First-principles data

At the transition-state theory on ωB97M-V//r2SCAN+rVV10 level, (cyclopentadienyl)trimethoxohafnium adsorbed on a full inhibitor layer of (dimethylamino)trimethylsilane (bound by SiMe3(NMe2) + H* → SiC3H9* + C2H7N; 2.5 per nm²) on amorphous HfO2 with 6.7 OH per nm² (1.19 nm² cell) (remark: not checked against measurements; one patch of a glass that a learned potential made; with estimated vibrations) shows an Arrhenius activation energy for molecular desorption (250 °C) of 0.91 eV, a log10(k$_{des}$/s⁻¹) for molecular desorption at 150 °C of 7.5, a log10(k$_{des}$/s⁻¹) for molecular desorption at 250 °C of 9.6 and a log10(k$_{des}$/s⁻¹) for molecular desorption at 350 °C of 11.0.

According to rev-vdW-DF2//r2SCAN+rVV10, the reaction MoO2Cl2 → MoO2Cl* + Cl* on Cu(110) (clean surface) (1.08 nm² supercell) (remark: not checked against measurements; a structure isn't fully relaxed) has a reaction energy from the separated reactants to the adsorbed products, with the surface annealed of -2.20 eV.

According to transition-state theory on rev-vdW-DF2//r2SCAN+rVV10, dicarbonyl(cyclopentadienyl)(ethyl)ruthenium adsorbed on a full inhibitor layer of acetic acid (bound by AcOH → C2H3O2* + ½ H2; 5.6 per nm²) on clean TiN(100) (at a gas pressure of 10 Pa, in a 1.78 nm² simulation cell) (remark: not checked against measurements; with estimated vibrations) has a log10 θ$_{mol}$,eq (fractional, non-reactive) at 250 °C of -11.4.

According to transition-state theory on ωB97M-V//r2SCAN+rVV10, HfCl4 adsorbed on a full inhibitor layer of (dimethylamino)dimethyl(3,3,3-trifluoropropyl)silane (bound by SiMe2(C2H4CF3)(NMe2) + H* → SiC5H10F3* + C2H7N; 2.1 per nm²), less one molecule per cell, on amorphous SiO$_{2}$ film surface with an areal OH density of 4.1/nm² (1.45 nm² supercell) (remark: not checked against measurements; one patch of a glass that a learned potential made; the slab has a lower form; with estimated vibrations) has an Arrhenius activation energy for molecular desorption (250 °C) of 1.02 eV, a log10(k$_{des}$/s⁻¹) for molecular desorption at 150 °C of 5.6, a log10(k$_{des}$/s⁻¹) for molecular desorption at 250 °C of 7.9 and a log10(k$_{des}$/s⁻¹) for molecular desorption at 350 °C of 9.5.